First-principles data

PBEsol (partly with r2SCAN force constants) + T-matrix gives antimony replacing carbon in 4H-carborundum (4H, C(h) site, q = +1) (remark: not checked against measurements; the defect's scattering is probably a little low; a charged defect's resonance can depend on the cell's size; from a small supercell, whose images affect the defect strongly) a lowest phonon scattering resonance frequency (sharp or broad) from phase-shift analysis of 3.9 THz. PBEsol (partly with r2SCAN force constants) + T-matrix gives As on In's site in ZnInGaO4 (R3m) (ordered model, charge +2) (remark: not checked against measurements; the defect's scattering is probably a little low; a charged defect's resonance can depend on the cell's size; the real, disordered material conducts heat much less well) a lowest phonon scattering resonance frequency (sharp or broad) from phase-shift analysis of 2.4 THz. HSE06 (partly with r2SCAN force constants) + T-matrix predicts that arsenic replacing aluminum in AlN (aluminium nitride) (relaxed off-site As configuration, -2 charge state) (remark: not checked against measurements; the defect's scattering is probably a little low; a charged defect's resonance can depend on the cell's size; from a small supercell, whose images affect the defect strongly) has a lowest phonon scattering resonance frequency (sharp or broad) from phase-shift analysis of 2.8 THz. HSE06 (partly with r2SCAN force constants) + T-matrix gives Ba on Si's site in diamond cubic Si (Fd-3m) (charge +1, 1 unpaired electron, Ba relaxed off the site) (remark: not checked against measurements; leaves out scattering by the defect's spin or reorientation; from a small supercell, whose images affect the defect strongly; rough, as an atom is too loosely held to be harmonic) a lowest phonon scattering resonance frequency (sharp or broad) from phase-shift analysis of 0.54 THz. r2SCAN + T-matrix gives carbon replacing oxygen in alpha-gallium sesquioxide (charge state +4, C relaxed off-center, resembling an interstitial–vacancy pair) (remark: not checked against measurements; the defect's scattering is probably a little low; a charged defect's resonance can depend on the cell's size) a lowest phonon scattering resonance frequency (sharp or broad) from phase-shift analysis of 2.2 THz. HSE06 (partly with r2SCAN force constants) + T-matrix predicts that boron replacing oxygen in wurtzite beryllium monoxide (P6₃mc) (q = -3) (remark: not checked against measurements; the defect's scattering is probably a little low; a charged defect's resonance can depend on the cell's size) has a lowest phonon scattering resonance frequency (sharp or broad) from phase-shift analysis of 7.2 THz. HSE06 (partly with r2SCAN force constants) + T-matrix gives oxygen replacing arsenic in GaAs (gallium monoarsenide) (q = +1) (remark: not checked against measurements; the defect's scattering is probably a little low; a charged defect's resonance can depend on the cell's size) a lowest phonon scattering resonance frequency (sharp or broad) from phase-shift analysis of 3.6 THz. HSE06 (partly with r2SCAN force constants) + T-matrix predicts that hydrogen replacing nitrogen in zinc-blende boron nitride (q = +1, spin S = 1/2) (remark: not checked against measurements; the defect's scattering is probably a little low; a charged defect's resonance can depend on the cell's size; leaves out scattering by the defect's spin or reorientation; from a small supercell, whose images affect the defect strongly) has a lowest phonon scattering resonance frequency (sharp or broad) from phase-shift analysis of 9.3 THz. r2SCAN + T-matrix gives Mn on Si's site in zinc-blende GeSi (F-43m) (ordered model, neutral, 3 unpaired electrons) (remark: not checked against measurements; leaves out scattering by the defect's spin or reorientation; rough, as its electronic state depends on the k-points; the real, disordered material conducts heat much less well; sensitive to a small gap between the defect's levels) a lowest phonon scattering resonance frequency (sharp or broad) from phase-shift analysis of 1.9 THz. r2SCAN + T-matrix predicts that a tantalum substitutional in Ge (germanium) (q = -1, 2 unpaired spins) (remark: not checked against measurements; leaves out scattering by the defect's spin or reorientation) has a lowest phonon scattering resonance frequency (sharp or broad) from phase-shift analysis of 1.9 THz. HSE06 (partly with r2SCAN force constants) + T-matrix predicts that antimony replacing boron in cubic boron monoarsenide (charge-neutral) (remark: not checked against measurements; rough, as its electronic state depends on the k-points; rough, as an atom is too loosely held to be harmonic; the force constants are rough) has a lowest phonon scattering resonance frequency (sharp or broad) from phase-shift analysis of 1.2 THz. HSE06 (partly with r2SCAN force constants) + T-matrix predicts that an interstitial magnesium atom in rutile germanium(IV) oxide (q = +2) (remark: not checked against measurements; the defect's scattering is probably a little low; a charged defect's resonance can depend on the cell's size) has a lowest phonon scattering resonance frequency (sharp or broad) from phase-shift analysis of 3.7 THz. HSE06 (partly with r2SCAN force constants) + T-matrix gives interstitial Al in wurtzite GaN (P63mc) (charge +3) (remark: not checked against measurements; the defect's scattering is probably a little low; a charged defect's resonance can depend on the cell's size) a lowest phonon scattering resonance frequency (sharp or broad) from phase-shift analysis of 3.3 THz. HSE06 (partly with r2SCAN force constants) + T-matrix gives niobium replacing zinc in ZnO (zinc monoxide) (q = +3) (remark: not checked against measurements; the defect's scattering is probably a little low; a charged defect's resonance can depend on the cell's size; the change in the bonds probably reaches beyond the atoms calculated) a lowest phonon scattering resonance frequency (sharp or broad) from phase-shift analysis of 2.3 THz. PBEsol (partly with r2SCAN force constants) + T-matrix gives N on Sb's site in zinc-blende GaSb (F-43m) (neutral) (remark: not checked against measurements; the host's gap nearly or wholly closes in this functional; sensitive to a small gap between the defect's levels) a lowest phonon scattering resonance frequency (sharp or broad) from phase-shift analysis of 2.4 THz. PBEsol (partly with r2SCAN force constants) + T-matrix gives fluorine replacing nitrogen in InN (indium mononitride) (q = +2) (remark: not checked against measurements; the defect's scattering is probably a little low; a charged defect's resonance can depend on the cell's size; the host's gap nearly or wholly closes in this functional) a lowest phonon scattering resonance frequency (sharp or broad) from phase-shift analysis of 2.2 THz. HSE06 (partly with r2SCAN force constants) + T-matrix gives copper replacing aluminum in AlAs (aluminium arsenide) (q = -2) (remark: not checked against measurements; the defect's scattering is probably a little low; a charged defect's resonance can depend on the cell's size) a lowest phonon scattering resonance frequency (sharp or broad) from phase-shift analysis of 2.2 THz. r2SCAN + T-matrix gives interstitial Zn in C (Fd-3m) (charge +2) (remark: not checked against measurements) a lowest phonon scattering resonance frequency (sharp or broad) from phase-shift analysis of 4.3 THz.